Calculated properties

rev-vdW-DF2 gives the band of the antisymmetric Si-H stretch of SiH3 bonded to Si (4 modes per cell) at the reacting site after the step Si2H6(g) → SiH3* + SiH3* (at the two atoms of one dimer (bare Si and bare Si)) on otherwise H-covered Si0.75Ge0.25(001)-2×1 (2.4 nm² cell) (remark: the product may have lower forms) a d_avg of the bonds involved in the stretching mode of 1.498 Å. HISS + one-dimensional multiphonon theory with HSE06 coupling gives the complex formed by a Mg atom occupying a Ga lattice site and a Cd atom occupying a Ga lattice site (MgGa–CdGa) in GaN (μ_tot(q = 0) = 2 μB, μ_tot(q = -1) = 1 μB) (remark: from an extrapolated curve; near or past the s-wave limit, so it only shows fast capture; such values missed their lab check badly, and real capture can be far faster) a hole-capture cross section of the -1 charge state at 300 K, direct multiphonon process of 1.2e-12 cm². r²SCAN+rVV10 predicts that the reaction AlMe2(OiPr) → AlMe(OiPr)* + Me* (dissociative adsorption) on clean TiN(100) (surface cell area 1.16 nm²) (remark: not checked against measurements; its electronic state is in doubt) has a reaction energy relative to the separated reactants of -0.90 eV. DFT-HSE06 predicts that O vacancy with added Cl near the amorphous Al2O3/amorphous SiO2 interface (0.6 Å from interface 1 on the amorphous Al2O3 side) (remark: one site in one model; includes a wider rearrangement of the stack; its depth differs with its charge; this method missed its lab check) has a trap energy ET − EV for the +1/-1 transition, with respect to the a-Al2O3 valence band of 3.99 eV. r²SCAN with HSE06 band edges gives interstitial N in PbZrO3 (space group Pbam) (in the growth that favours it most, with chemical potentials relative to the elements of -1.03 eV for N) (remark: a lower state may be missing; not checked against measurements) a defect formation energy of the -2 charge state for EF at the valence band edge of 9.23 eV and a formation energy (EF = Eg/2) of 4.23 eV. r²SCAN molecular dynamics gives the recoil ejection of F from the surface of initially bare Al(110), then modified (added F: 6.7 per nm²) (kick along the outward normal to the F atom, which has 1 F-Al bond to the surface and is outermost, 0.90 nm² cell at 0 K, one trajectory after a recoil of 8.173 eV) a F rise (t = 6.17 fs) of 0.53 Å, a F rise (t = 13.52 fs) of 1.07 Å, a F rise (t = 21.04 fs) of 1.51 Å, a F rise (t = 32.37 fs) of 2.04 Å, a F rise (t = 46.26 fs) of 2.57 Å and a F rise (t = 59.25 fs) of 3.01 Å. r²SCAN ΔSCF on r²SCAN+rVV10 geometries gives an N atom (bonded to 2 C and Zr, and to Hf of the surface; N-C 1.46 to 1.47 Å, N-Zr 2.30 Å, N-surface Hf 2.30 Å) of intact adsorbed ZrCp(NMe2)3 on HfO2(-111) (monoclinic, clean surface) (areal coverage of 0.76 per square nanometer) (remark: not checked against measurements) a N 1s CLS relative to gas-phase ZrCp(NMe2)3 reference (N bonded to 2 C and Zr, mean over 3 atoms) of 0.10 eV, an initial-state part of the N 1s shift (relative to N bonded to 2 C and Zr in gaseous ZrCp(NMe2)3, a mean over 3 such atoms) of 1.07 eV and a final-state (screening) part of the N 1s shift (relative to N bonded to 2 C and Zr in gaseous ZrCp(NMe2)3, a mean over 3 such atoms) of -0.97 eV. HISS gives interstitial O near the interface of monoclinic HfO2(001) on amorphous SiO2 (2.2 Å into the monoclinic HfO2 from interface 1, bonded to 2 Hf + 1 O at charge +2, bonded to 2 Hf + 1 Si at charge -2) (remark: one site in one model; not converged with the cell's size; its depth differs with its charge; the same calculation in HSE06 missed its lab check) an E(+2/+1) − Ev, m-HfO2 of 1.60 eV.